Compound, Symmetry, Case, Method, Remark, Substitution energy E_sub [eV]
Ba4SrCa3, "P4/mmm, #123", "substitutional Na on the Sr site, 1 in 4", DFT-r2SCAN, -, -0.02
NbTi5C6, "P-3m1, #164", "substitutional W on the Ti site (site 1 of 3), 1 in 20", DFT-PBEsol, -, 1.02
PtTe, "R-3m, #166", "substitutional Cr on the Pt site, 1 in 14", optB88-vdW, doubtful: it includes the strain energy of another functional's geometry, 0.59
AgTe3I, Pmna, "Se substituting for Te (3-fold site), 1 in 24", mBEEF, doubtful: it includes the strain energy of another functional's geometry, 0.08
Sc5CSe4, "I4/m, #87", "substitutional S on the Se site, 1 in 12", DFT (LDA), doubtful: it includes the strain energy of another functional's geometry, -0.82
chalcopyrite zinc tin diarsenide, -, "substitutional In on the Zn site, 1 in 8", DFT-HSE06, doubtful: it includes the strain energy of another functional's geometry, 0.95
ScCo2ZnGe2, "P-3m1, #164", "substitutional Al on the Co site, 1 in 12", DFT-PBEsol, -, 1.08
SrZn2Al6, P4/mmm, "La substituting for Sr, 1 in 4", optB88-vdW, doubtful: it includes the strain energy of another functional's geometry, -0.32